Calculated properties

compound; space group; system; method; remark; result
Al₇Ti₆; R3̄m; neutral antisite Al on the Ti sublattice (AlTi) (16-fold site), supercell of 52 atoms; DFT (LDA); -; electronic DOS in a window of about ±0.4 eV centered on the Fermi energy 0.659 states/eV per atom
W₂VGe₃Si₃; I4mm; -; GAM; -; electronic DOS in a window of about ±0.4 eV centered on the Fermi energy 0.284 states/eV per atom
AlCu₄Zr; F4̄3m; Cd replacing Al (CdAl), dopant: Cd, 12.5%; MGGAC; -; electronic DOS in a window of about ±0.4 eV centered on the Fermi energy 0.499 states/eV per atom
Ga₂IrCr; Fm3̄m; Al replacing Ga (AlGa), substituted fraction x = 1/16; DFT-PBEsol; -; "electronic DOS in a window of about ±0.4 eV centered on the Fermi energy 0.654 states/eV per atom; DOS spin polarization near EF -32.50 %; net spin magnetic moment per cell 22.97 Bohr magnetons; maximum spin magnetic moment on a single atom 2.771 Bohr magnetons"
Rh2Te; P31m; -; MGGAC; -; electronic DOS in a window of about ±0.4 eV centered on the Fermi energy 0.573 states/eV per atom
In₃SbTe₂; C2/m; Cl replacing Te (ClTe), substituted fraction x = 1/10; DFT-r2SCAN; -; electronic DOS in a window of about ±0.4 eV centered on the Fermi energy 0.306 states/eV per atom
Zr3Ir2Cu; Cmmm; -; DFT-PBEsol; doubtful: it relaxed to a cell whose proportions differ from the given one's by over 8%; electronic DOS in a window of about ±0.4 eV centered on the Fermi energy 0.697 states/eV per atom
W₂Ta₃N₅; Amm2; -; SOGGA; -; electronic DOS in a window of about ±0.4 eV centered on the Fermi energy 0.347 states/eV per atom
Ni₂HfB₂; I4/mmm; Ti replacing Hf (TiHf), substituted fraction x = 1/5; DFT-HSE06; -; electronic DOS in a window of about ±0.4 eV centered on the Fermi energy 0.361 states/eV per atom
SnLa; P2₁/m; -; DFT-HSE06; -; "electronic DOS in a window of about ±0.4 eV centered on the Fermi energy 0.588 states/eV per atom; Voigt–Reuss–Hill shear modulus 36.97 GPa; isotropic Young's modulus in the Voigt–Reuss–Hill (VRH) scheme 92.22 GPa; VRH Poisson's ratio 0.247; longitudinal wave speed cL in a polycrystal 4.055 km s⁻¹; transverse elastic wave velocity in the polycrystal 2.350 km s⁻¹"
Al₅CuNi₆; Immm; -; vdW-DF-cx; -; electronic DOS in a window of about ±0.4 eV centered on the Fermi energy 0.497 states/eV per atom
Ni₅Pt₄Fe₄; P1̄; Co replacing Ni (CoNi) (next to 4 Fe and 8 Ni), substituted fraction x = 1/10; DFT-HSE06; -; "electronic DOS in a window of about ±0.4 eV centered on the Fermi energy 0.296 states/eV per atom; DOS spin polarization near EF -29.51 %; net spin magnetic moment per cell 38.3 Bohr magnetons; maximum spin magnetic moment on a single atom 3.511 Bohr magnetons"
NbTa₄TiC₆; P3m1; neutral C monovacancy (VC) (site 1 of 6), supercell of 48 atoms; DFT-PBEsol; -; electronic DOS in a window of about ±0.4 eV centered on the Fermi energy 0.317 states/eV per atom
Au₂LaGe₂; P4/nmm; -; DFT-HSE06; -; electronic DOS in a window of about ±0.4 eV centered on the Fermi energy 0.290 states/eV per atom
UFe2CSi; Cmcm; -; rev-vdW-DF2; -; "electronic DOS in a window of about ±0.4 eV centered on the Fermi energy 1.318 states/eV per atom; DOS spin polarization near EF 15.78 %; maximum spin magnetic moment on a single atom 0.747 Bohr magnetons"
CoAgCu3; I4mm; Cd substituting for Cu (next to 4 Ag, 4 Co and 4 Cu), 1 in 15; DFT-r2SCAN; -; "electronic DOS in a window of about ±0.4 eV centered on the Fermi energy 0.444 states/eV per atom; DOS spin polarization near EF -43.62 %; net spin magnetic moment per cell 8.676 Bohr magnetons; maximum spin magnetic moment on a single atom 1.845 Bohr magnetons"
BiY₄S₃; Cmmm; -; DFT-r2SCAN; -; electronic DOS in a window of about ±0.4 eV centered on the Fermi energy 0.365 states/eV per atom
WP₂; Cmc2₁; -; OFR2; -; electronic DOS in a window of about ±0.4 eV centered on the Fermi energy 0.181 states/eV per atom
NiPd₂Sc; P4/mmm; neutral Pd monovacancy (VPd), supercell of 32 atoms; DFT-PBEsol; -; "electronic DOS in a window of about ±0.4 eV centered on the Fermi energy 0.888 states/eV per atom; DOS spin polarization near EF -6.38 %; net spin magnetic moment per cell 0.732 Bohr magnetons; maximum spin magnetic moment on a single atom 0.102 Bohr magnetons"
MnCr₃Hf₂; R3̄m; -; DFT-HSE06; -; electronic DOS in a window of about ±0.4 eV centered on the Fermi energy 0.425 states/eV per atom
Sc₅Se₄; I4/m; -; DFT-HSE06; -; electronic DOS in a window of about ±0.4 eV centered on the Fermi energy 0.650 states/eV per atom
cubic perovskite FeKF₃; -; O replacing F (OF), dopant: O, 8.33%; r²SCAN+rVV10; -; "electronic DOS in a window of about ±0.4 eV centered on the Fermi energy 0.361 states/eV per atom; DOS spin polarization near EF -99.99 %; net spin magnetic moment per cell 17 Bohr magnetons; maximum spin magnetic moment on a single atom 3.757 Bohr magnetons"
CdNi₄Yb; F4̄3m; -; r²SCAN-L; 4f moments left out; "electronic DOS in a window of about ±0.4 eV centered on the Fermi energy 1.020 states/eV per atom; maximum spin magnetic moment on a single atom 0.228 Bohr magnetons"
NiCo₆Si₇; C2/m; neutral Co monovacancy (VCo) (site 2 of 3), supercell of 28 atoms; DFT-PBEsol; -; "electronic DOS in a window of about ±0.4 eV centered on the Fermi energy 0.587 states/eV per atom; DOS spin polarization near EF -9.25 %; net spin magnetic moment per cell 2.264 Bohr magnetons; maximum spin magnetic moment on a single atom 0.608 Bohr magnetons"